Simulation summary

Q: What does r²SCAN+rVV10 give for the reaction F(g) → F(surface) on initially bare Pd(111), after adsorbing 7.6 F per nm² (0.79 nm² cell) (remark: this method missed its lab check; a rebuilt layer, which a real surface needn't reach; its electronic state is in doubt; r2SCAN+rVV10's magnetism here may be an artefact)?
A: The ΔE_r averaged over coverage from 0 to this value is -3.24 eV.

Q: What does HSE06//r²SCAN+rVV10 give for the reaction O(surface) + F2(g) → 2 F(surface) + 1/2 O2(g) on SrO-terminated (001) face of tetragonal SrTiO3, bare to begin with, after each of 7.4 O per nm² is replaced by 2 F (1.21 nm² cell) (remark: not checked against measurements; a rebuilt layer, which a real surface needn't reach)?
A: The ΔE_r averaged over coverage from 0 to this value is -5.57 eV.

Q: What does HSE06//r²SCAN+rVV10 give for the reaction HCl(g) → HCl(surface, split or whole) on HCl/anatase-TiO2(001) (coverage 10.9 nm⁻², clean starting surface) (1.28 nm² cell) (remark: not checked against measurements; a rebuilt layer, which a real surface needn't reach; the starting surface has a lower form)?
A: The ΔE_r averaged over coverage from 0 to this value is -0.79 eV and the ΔE_r averaged over the coverage interval starting at 7.0 nm⁻² and ending at this coverage is -0.34 eV.

Q: What does rev-vdW-DF2//r²SCAN+rVV10 give for the reaction HCl(g) → HCl(surface, split or whole) on germanium (110) surface, fully hydrogen-terminated with one H per top Ge atom, after adsorbing 1.5 HCl per nm² (1.36 nm² cell) (remark: r2SCAN+rVV10 missed its lab check on metals; a rebuilt layer, which a real surface needn't reach)?
A: The ΔE_r averaged over coverage from 0 to this value is -0.27 eV and the ΔE_r averaged over the coverage interval starting at 0.7 nm⁻² and ending at this coverage is -0.39 eV.

Q: What does RPBE//r²SCAN+rVV10 give for the reaction H(surface) + 1/2 Br2(g) → Br(surface) + 1/2 H2(g) on H-covered 4H-SiC(0001) face (H:Si = 1:1 in the top layer) after 3.1 H per nm² are replaced by Br (0.98 nm² cell) (remark: r2SCAN+rVV10 missed its lab check on metals; on the hexagonally stacked one of this polytype's two terraces)?
A: The ΔE_r averaged over coverage from 0 to this value is -1.02 eV.

Q: What does rev-vdW-DF2//r²SCAN+rVV10 give for the reaction 1/2 N2(g) → N(surface) on bare Rh(100) following nitrogen adsorption, 3.5 × 10¹⁴ cm⁻² N added (1.15 nm² cell) (remark: r2SCAN+rVV10 missed its lab check)?
A: The ΔE_r averaged over coverage from 0 to this value is -0.59 eV and the ΔE_r averaged over the coverage interval starting at 0.9 nm⁻² and ending at this coverage is -0.59 eV.

Q: What does r²SCAN+rVV10 give for the reaction Br(surface) + HF(g) → F(surface) + HBr(g) on Si(100)-(2×1), with one Br on each dimer atom, after replacing 5.1 Br per nm² by F (1.18 nm² cell) (remark: this method missed its lab check on metals)?
A: The ΔE_r averaged over coverage from 0 to this value is -0.13 eV and the ΔE_r averaged over the coverage interval starting at 3.4 nm⁻² and ending at this coverage is -0.08 eV.

Task: estimate the RPBE//r²SCAN+rVV10 result for the reaction HF(g) → HF(surface, split or whole) on fluorinated bixbyite Y2O3(111), with 3.1 bridging F per nm², after adsorbing 2.1 HF per nm² (1.94 nm² cell) (remark: not checked against measurements).
Answer: ΔE_r averaged over coverage from 0 to this value -1.64 eV and ΔE_r averaged over the coverage interval starting at 1.0 nm⁻² and ending at this coverage -1.57 eV

Q: What does RPBE//r²SCAN+rVV10 give for the reaction O(g) → O(surface) on bare Nb(110) following oxygen adsorption, 26.1 × 10¹⁴ cm⁻² O added (0.92 nm² cell) (remark: r2SCAN+rVV10 missed its lab check; a rebuilt layer, which a real surface needn't reach)?
A: The ΔE_r averaged over coverage from 0 to this value is -6.68 eV.

Q: What does HSE06//r²SCAN+rVV10 give for the reaction HF(g) → HF(surface, split or whole) on β-Si3N4(0001) bearing 6.0 NH2 and 6.0 NH per nm², following the adsorption of 2.7 HF per nm² (1.50 nm² cell) (remark: not checked against measurements)?
A: The ΔE_r averaged over the coverage interval starting at 1.3 nm⁻² and ending at this coverage is -0.83 eV.

Q: What does HSE06//r²SCAN+rVV10 give for the reaction O(surface) + H2S(g) → S(surface) + H2O(g) on rearranged form of bare monoclinic ZrO2(001), after replacing 11.2 O per nm² by S (1.07 nm² cell) (remark: not checked against measurements; a rebuilt layer, which a real surface needn't reach)?
A: The ΔE_r averaged over coverage from 0 to this value is 0.30 eV and the ΔE_r averaged over the coverage interval starting at 8.4 nm⁻² and ending at this coverage is 0.50 eV.

Q: What does r²SCAN+rVV10 give for the reaction HCl(g) → HCl(surface, split or whole) on rearranged OH-terminated amorphous Ta2O5 after adsorption of 4.7 HCl/nm² (1.27 nm² cell) (remark: not checked against measurements; a rebuilt layer, which a real surface needn't reach; one patch of a glass that a learned potential made; the starting surface has a lower form)?
A: The ΔE_r averaged over coverage from 0 to this value is -1.02 eV and the ΔE_r averaged over the coverage interval starting at 3.1 nm⁻² and ending at this coverage is -0.64 eV.

Q: What does RPBE//r²SCAN+rVV10 give for the reaction NH2(surface) + 1/2 Br2(g) → Br(surface) + 1/2 N2(g) + H2(g) on (0001)-oriented GaN with NH2 (θ = 0.75) and NH3 (θ = 0.25) on separate top Ga atoms, after Br-for-NH2 substitution at an areal density of 8.6 × 10¹⁴ cm⁻² (1.05 nm² cell) (remark: not checked against measurements; a rebuilt layer, which a real surface needn't reach; the polar slab has an unscreened field)?
A: The ΔE_r averaged over coverage from 0 to this value is -0.30 eV.

Q: What does r²SCAN+rVV10 give for the reaction 1/2 Cl2(g) → Cl(surface) on bare GaAs(110) following chlorine adsorption, 4.4 × 10¹⁴ cm⁻² Cl added (1.35 nm² cell) (remark: this method missed its lab check on metals; a rebuilt layer, which a real surface needn't reach)?
A: The ΔE_r averaged over the coverage interval starting at 3.0 nm⁻² and ending at this coverage is -1.72 eV.

Task: estimate the HSE06//r²SCAN+rVV10 result for the reaction H(surface) + HBr(g) → Br(surface) + H2(g) on diamond(100)-(2×1), with one H on each dimer atom, after replacing 1.0 H per nm² by Br (1.01 nm² cell) (remark: r2SCAN+rVV10 missed its lab check on metals).
Answer: ΔE_r averaged over coverage from 0 to this value 0.85 eV

Task: estimate the HSE06//r²SCAN+rVV10 result for the reaction HBr(g) → Br(surface) + 1/2 H2(g) on bare InP(110) following bromine adsorption, 5.4 × 10¹⁴ cm⁻² Br added (1.47 nm² cell) (remark: r2SCAN+rVV10 missed its lab check on metals; a rebuilt layer, which a real surface needn't reach).
Answer: ΔE_r averaged over coverage from 0 to this value -0.94 eV